wurtzite AlN with Ca on 8.33% of the cation sites and Ti on 8.33% of the cation sites, (0001) film at +2% biaxial strain, one quasi-random Al40Ca4Ti4N48 cell
functional: r2SCAN+rVV10
remark: not checked against measurements
stiffened longitudinal acoustic velocity along c: 9.51 km s⁻¹

indium gallium zinc oxide (InGaZnO4) (space group P2/m), O vacancy complexed with an O vacancy (VO–VO), with its cations ordered, in its lowest form at each charge
functional: HSE
remark: its two charges lie on unlike sites or axes; not checked against measurements
(+2/0) charge transition level above the VBM at -1.5% hydrostatic volume change: 2.809 eV
ε(+2/0) − E_VBM at -2% biaxial (001) strain: 2.908 eV
ε(+2/0) − E_VBM under [100] uniaxial stress at -1% strain: 2.890 eV

amorphous HfO2 with 6.7 OH per nm², reaction O-H* + APTES → O-Si(OEt)2(C3H8N)* + EtOH (APTES = (3-aminopropyl)triethoxysilane), 1.19 nm² cell, gas at 10 Pa
functional: transition-state theory on ωB97M-V//r2SCAN+rVV10
remark: r2SCAN+rVV10 missed its lab check on sticking probabilities; one patch of a glass that a learned potential made; with estimated vibrations
Arrhenius parameter Ea for the rate constant from the adsorbed state at 250 °C: 1.00 eV
log10 of the rate constant from the adsorbed state in s⁻¹ at 250 °C: 2.1
lg(k_rev/s⁻¹), T = 250 °C: 0.7
log10 of the reactive sticking coefficient at 250 °C: -0.1

alpha-Al2O3 (space group R-3c), Mg replacing Al (MgAl), charge +1, spin 1, about C1 symmetry, nucleus: O with 4 Al at 1.87 to 2.02 Å, 2.48 Å from the atom with the most spin
functional: r2SCAN on HSE06 geometries
remark: in a test radical the isotropic part was over 25% off the all-electron value
Fermi contact hyperfine coupling a_iso of ¹⁷O: -12.3 MHz
A_dip(¹⁷O) (A∥ = A_iso + 2A_dip): -13.8 MHz